Simulation summary

1. Ba2YTaS6 (space group Fm-3m), at 4 GPa: PBE computed energy gap 0.44 eV
2. Y2In3AlN6 (space group Cm): vdW-DF-cx computed energy gap 0.47 eV
3. ordered Na0.5Li0.5TaO2 (space group P-3m1, No. 164), ε_biax = +1.6% in the (0001) plane: GW (G0W0 from PBE) computed energy gap 1.91 eV
4. brizziite (sodium metaantimonate), +2.4% equibiaxial strain in (0001), other strain components zero: revPBE computed energy gap 1.87 eV [experiment: unstrained NaSbO3 (ilmenite, R-3): band gap 3.6 eV]